Crystal  Space group  Case  Theory  Result
SbAsO4  P21/m  free holes  r²SCAN + spin-orbit coupling  Seebeck coefficient at 300 K (doping 1e+18 per cm³) 641 μV/K; Seebeck coefficient at 300 K (doping 1e+19 per cm³) 443 μV/K; Seebeck coefficient at 300 K (doping 1e+20 per cm³) 255 μV/K; Seebeck coefficient at 300 K (doping 1e+21 per cm³) 100 μV/K
RbAuO2  Cmcm  at 600 K  r2SCAN meta-GGA  median free path (heat carriers) 4.9 nm; median speed (heat carriers) 3.2 km/s; median lifetime (heat carriers) 1.2 ps
BaV2O2F8  P-1  at 300 K  r²SCAN+rVV10  median free path (heat carriers) 8.9 nm; median speed (heat carriers) 2.3 km/s; median lifetime (heat carriers) 3.7 ps
La4Bi2O9  P1  300 K  r2SCAN meta-GGA  frequency below which heat is carried (50%) 29 cm-1; frequency below which heat is carried (90%) 147 cm-1
Cu2HgSnTe2Se2  C2  -  r²SCAN+rVV10  volume 27 Å³ per atom
Mg2VO2(BO3)  Pbam  -  r²SCAN+U and HSE06  electronic permittivity 3.35; ionic permittivity 5.63; refractive index 1.83; birefringence 0.108; reflectance below the gap 0.086; electronic polarisability 8.96 Å³ per formula unit
TiW  Amm2  -  PBEsol + spin-orbit coupling  phonon-limited resistivity at 300 K 36 μΩ cm
alpha-Hf2O(PO4)2  -  -  r2SCAN meta-GGA  highest mode slope 6.8 cm-1/GPa; highest mode Gruneisen parameter 0.42; least Gruneisen parameter of modes from 50 cm-1 -4.1; bulk modulus 71 GPa